First-principles data

We ran r²SCAN on YbPtZn [Pnma] and found that its plasma frequency is 3.42 eV, its rms Fermi velocity is 3.65 ×10⁵ m/s, its resistivity times mean free path is 16.4 ×10⁻¹⁶ Ω m², its lowest plasma frequency is 3.02 eV, its highest plasma frequency is 3.77 eV and its resistivity times mean free path along best axis is 13.4 ×10⁻¹⁶ Ω m².

When Pd3Zn [I4/mmm] is calculated with r²SCAN, the plasma frequency is 4.23 eV, the rms Fermi velocity is 4.27 ×10⁵ m/s, the resistivity times mean free path is 13.8 ×10⁻¹⁶ Ω m², the lowest plasma frequency is 3.78 eV, the highest plasma frequency is 4.44 eV and the resistivity times mean free path along best axis is 11.9 ×10⁻¹⁶ Ω m².